{"formula": "La2O3", "sg": "Pnma", "case": "+1% biaxial strain in the (100) plane", "xc": "TASK", "hole mass (harmonic mean over directions) [m_e]": 3.337}
{"formula": "Li3NbO4", "sg": "P2/c", "xc": "RS-DDH", "computed smallest direct gap [eV]": 6.408}
{"formula": "TaNbAgCo3", "sg": "R3m", "xc": "DFT (PBEsol)", "remark": "doubtful: the average over energy may be far from the value at the Fermi level itself, and can even change the other way", "density of states within about 0.2 eV of the Fermi level [states/eV per atom]": 1.220}
{"formula": "Ca2MnI6", "sg": "P-31m", "case": "at 1 GPa", "xc": "r2SCAN+rVV10", "lattice constant a [Å]": 7.457, "lattice constant c [Å]": 6.778, "density [g/cm³]": 4.560, "mean distance to the nearest neighbour [Å]": 2.961}